Computed values

Within MACE-MPA-0+D3(BJ) (machine-learned potential), YGaSe3 [#62] is found to have a bulk elastic modulus of 60 GPa. Within rVV10, C16H11ClO [#1] (+2.25% uniaxial strain parallel to [010]) is found to have an orientationally averaged effective hole mass (harmonic average) of 2.877 mₑ, an E_strained − E_unstrained of 0.106 meV per atom and a longitudinal stress in uniaxial tension (+) or compression (−) of 0.179 GPa. Ag2In2STe3 [#5] (pressure: 3 GPa) was studied in DFT-PBEsol, where its mean atomic volume equals 28.1 Å^3/atom. Within DFT (r2SCAN), TiAu2Zn [#123] (same cell size and shape as TiAu2Al) is found to have a mean nearest-neighbour distance of 2.762 Å and a mean distance between the zinc site and the 12 closest atoms of 2.850 Å. Pb3SnSe3Te [#38] was studied in WC, where its mean atomic volume equals 29.7 Å^3/atom. Cr4FeAl5 [#123] was studied in DFT (r2SCAN), where its density of electronic states g(E) within roughly 0.2 eV on either side of the Fermi level equals 0.458 states/eV per atom, its spin polarization ratio near the Fermi energy equals -60.81 % and its largest single-site spin moment (m_max) equals 2.824 Bohr magnetons. Within DFT-PBEsol, La2Au3Al4Ge [P-4m2] (-3% uniaxial strain along [100], other dimensions held) is found to have a calculated E_gap of 0.00 eV. LiCa2RuO6 [#87] was studied in WC, where its total magnetic moment per atom equals 0.07 μB/atom. Within DFT (r2SCAN), Cs2TiClBr5 [#107] is found to have a modulus of rigidity (Hill average) of 6.47 GPa, a modulus of elasticity (Hill average) of 16.43 GPa, a c11 of 21.30 GPa, a c12 of 5.06 GPa and a c13 of 8.84 GPa. Within PET-OMat-S (machine-learned potential), ZrRuAs [P-62m] is found to have a formation enthalpy of -0.84 eV/atom. Ta8Pt [#139] was studied in DFT (r2SCAN), where its theoretical density equals 17.21 g/cm³, its mean nearest-neighbour distance equals 2.833 Å, its lattice constant a equals 9.678 Å, its c lattice constant equals 3.383 Å and its mean distance between the tantalum site and the 14 closest atoms equals 3.028 Å. Within PBEsol+SOC, Ba2UZnO6 [Fm-3m] (+3% biaxial strain in the (001) plane) is found to have an E_strained − E_unstrained of 11.61 meV per atom and a half-trace of the in-plane stress tensor (compression negative) of 3.974 GPa. Within DFT-PBEsol, ThS [Fm-3m] is found to have a ν (Hill average) of 0.363. Within SOGGA, CdBH5 [C2/c] (-0.5% biaxial strain in the (001) plane) is found to have an orientationally averaged effective hole mass (harmonic average) of 0.811 mₑ, an E_strained − E_unstrained of 0.124 meV per atom and a half-trace of the in-plane stress tensor (compression negative) of -0.180 GPa. In6AlSb7 [R3m] (-1% uniaxial strain along [0001]) was studied in DFT (r2SCAN), where its calculated E_gap equals 0.28 eV. Y5HfN6 [#12] (pressure: 10 GPa) was studied in AM05, where its density of electronic states g(E) within roughly 0.4 eV on either side of the Fermi level equals 0.118 states/eV per atom. Within DFT (r2SCAN), UAs [#221] is found to have a density of electronic states g(E) within roughly 0.2 eV on either side of the Fermi level of 0.639 states/eV per atom, an average electron speed at the Fermi level of 1.593 10⁵ m/s, a spin polarization ratio near the Fermi energy of 90.49 % and a largest single-site spin moment (m_max) of 2.792 Bohr magnetons. When UAs (NaCl type, Fm-3m) is measured, the ordered moment is 2.1 μB (for U, type f1 magnetic phase, neutron diffraction). Within DFT-PBEsol, Cr4Mg2CAs [#164] is found to have a speed of sound (shear waves, polycrystal) of 3.922 km/s and an elastic-constant Debye temperature T_D of 549.7 K. H4GeNBr3 [#146] was studied in HSE06+D3 (remark: doubtful: two programs disagree under rev-vdW-DF2), where its calculated E_gap equals 2.83 eV. LaAuO2 [#58] (under biaxial strain of +1% in the (010) plane) was studied in HLE17, where its orientationally averaged effective hole mass (harmonic average) equals 1.305 mₑ. CuMoO4 [#63] (+2.4% uniaxial strain parallel to [100]) was studied in mBJ, where its total magnetic moment per atom equals 0.17 μB/atom. Within DFT (r2SCAN), Gd2Rh3Al [#166] is found to have a speed of sound (shear waves, polycrystal) of 2.201 km/s and an elastic-constant Debye temperature T_D of 281.0 K. Within DFT (r2SCAN), HgB2GeO6 [#148] (-2.25% biaxial strain in (11-20), no Poisson relaxation) is found to have an electron effective mass m* of 0.50 mₑ. Ca4Pd3PtZn2 [#5] was studied in DFT-PBEsol, where its bulk elastic modulus equals 75 GPa.